compound & symmetry & theory & result \\
\hline
ZrGeTe3Se & #36 & r2SCAN+rVV10 & elastic modulus c11 95.6 GPa; elastic modulus c12 11.9 GPa; elastic modulus c13 15.5 GPa; elastic modulus c22 23.7 GPa; elastic modulus c23 21.2 GPa; elastic modulus c33 65.6 GPa \\
Sc5Si2Te & #140 & r2SCAN & elastic modulus c11 165 GPa; elastic modulus c12 27.1 GPa; elastic modulus c13 60.8 GPa; elastic modulus c33 118 GPa; elastic modulus c44 53.2 GPa; elastic modulus c66 46.9 GPa \\
NiSb2F12 & P-1 & r2SCAN+U+rVV10 & elastic modulus c45 0.7 GPa; elastic modulus c46 -1.4 GPa; elastic modulus c56 -5.4 GPa \\
Fe(SO4)2 & P1 & r2SCAN+U & elastic modulus c45 0.6 GPa; elastic modulus c46 -1.8 GPa; elastic modulus c56 4.8 GPa \\